- W_2 adsorbed on O-for-N substituted TiN(111) (the next N layer fully replaced by O), minimum-energy surface-parallel geometry: r2SCAN+rVV10 (remark: an idealized termination) shortest W-W internuclear distance in the cluster 2.26 Å, shortest bond length to surface O 1.96 Å, Bader net charge on the supported cluster (positive = electron-deficient) 1.69 e, net spin magnetization of the cluster by Hirshfeld partitioning 1.8 Bohr magnetons, cluster/support interaction energy with the isolated cluster kept at its adsorbed geometry (positive for attraction) 4.53 eV
- W_3 on fully CH3-terminated Si(111) (one CH3 on each top Si atom), lowest in energy among the heaped or upright isomers: r2SCAN+rVV10 shortest W-W internuclear distance in the cluster 2.24 Å, shortest bond length to surface H 2.25 Å, Bader net charge on the supported cluster (positive = electron-deficient) 0.11 e, net spin magnetization of the cluster by Hirshfeld partitioning 0.1 Bohr magnetons, cluster/support interaction energy with the isolated cluster kept at its adsorbed geometry (positive for attraction) 0.70 eV
- a 3-atom W cluster on α-cristobalite SiO2(101) with 4.9 F per nm², lowest heaped or upright form: r2SCAN+rVV10 shortest W-W internuclear distance in the cluster 2.26 Å, shortest bond length to surface O 2.46 Å, Bader net charge on the supported cluster (positive = electron-deficient) 0.15 e, net spin magnetization of the cluster by Hirshfeld partitioning 0.0 Bohr magnetons, cluster/support interaction energy with the isolated cluster kept at its adsorbed geometry (positive for attraction) 0.60 eV
- W cluster with 2 atoms on Ta(110), minimum-energy surface-parallel geometry: r2SCAN+rVV10 shortest W-W internuclear distance in the cluster 2.40 Å, shortest bond length to surface Ta 2.52 Å, Bader net charge on the supported cluster (positive = electron-deficient) -0.97 e, net spin magnetization of the cluster by Hirshfeld partitioning 0.0 Bohr magnetons, cluster/support interaction energy with the isolated cluster kept at its adsorbed geometry (positive for attraction) 10.27 eV